Computed values

Crystal	Symmetry	Case	Theory	Remark	Result
S–Cu pair (neutral atoms, isolated)	-	lowest electronic state found, the interaction energy over the bare nuclei's repulsion	scalar-relativistic r2SCAN	not checked against measurements	Coulomb screening function at an internuclear distance of 0.5 Å 0.0667; Coulomb screening function at an internuclear distance of 0.6 Å 0.0453; Coulomb screening function at an internuclear distance of 0.7 Å 0.0291; Coulomb screening function at an internuclear distance of 0.8 Å 0.0188; Coulomb screening function at an internuclear distance of 0.9 Å 0.0124; Coulomb screening function at an internuclear distance of 1 Å 0.00846
GaN	-	defect pair of N-site As and H in an interstitial position, charge -1, Cs symmetry, local vibrational mode: the 2nd highest of 3	PBEsol at r2SCAN's lattice	-	harmonic vibrational wavenumber 1296 cm^-1
amorphous Ru2Si (a-Ru2Si)	-	melt-quenched, atoms at rest	r2SCAN + Kubo-Greenwood on PBEsol geometries	this method missed its lab check on glasses; a learned potential made the glass	residual (temperature-independent) part of the resistivity 181 μΩ·cm
unsupported (100) thin film of brookite-phase TiO2 with 8 cation layers	-	indexed on a 9.2 × 5.4 × 5.1 Å cell, bare	HSE06 on r2SCAN+rVV10 geometries	not checked against measurements	surface energy per unit area (mean of both faces) 0.98 J/m^2; absolute value of the vacuum-level discontinuity across the film 0.02 eV
SrPdSn3	I4mm	r2SCAN structure	HSE06 + Boltzmann transport with a constant mean free path	the same calculation in r2SCAN missed its lab check	apparent charge-carrier density from the modulus of the mean Hall constant at 295 K 7.82 ×10²² cm⁻³; Hall mobility per nm of mean free path at 295 K 0.417 cm² V⁻¹ s⁻¹
amorphous oxide with a metal composition of In:Ga:Zn = 2:3:1	-	O atom (neighbours Ga at 1.86 Å (which has 4 O), Ga at 2.04 Å (4 O), Zn at 2.13 Å (4 O), In at 2.20 Å (6 O); 2.71 Å from the defect) at an O vacancy holding two H (charge 0; as two H on metals; the missing O was bonded to 1 In and 2 Ga; nearest metals Ga at 1.8 Å, In at 2.1 Å, Ga at 2.5 Å, Zn at 3.3 Å and Ga at 3.4 Å)	r2SCAN ΔSCF	not checked against measurements; a learned potential made the glass	O 1s core-level shift (CLS) from the mean O binding energy in the pristine film 0.07 eV
surface reaction CH3C(O)O* + O* ⟶ CH2C(O)O* + OH* on the Co(0001) slab	-	-	rev-vdW-DF2	not checked against measurements	ΔE of reaction with adsorbates at infinite separation 0.80 eV
α-quartz GeO2	P3121	interstitial Mo	HSE06	a lower state may be missing; less sure for a partly filled d or f shell; the host's gap may be too narrow; this method missed its lab check	E(0/+) - E_VBM 4.16 eV; donor ionization energy (0/+) 1.70 eV; acceptor ionization energy (−/0) 4.88 eV; E_CBM - E(−/0) 0.97 eV; E(2−/−) - E_VBM 5.18 eV; E_CBM - E(2−/−) 0.68 eV